Tl2USnTe4 (P2/m) by r2SCAN+rVV10 -> distance to the next valence band of its spin 0.15 eV
Ba2CeCo2O6 (C2/m) by r2SCAN+U -> distance to the next valence band of its spin 0.19 eV
FeGe2O4 (Imma) by r2SCAN+U -> distance to the next valence band of its spin 0.16 eV
CoK2NpO6 (#139) by r2SCAN+U -> distance to the next valence band of its spin 0.02 eV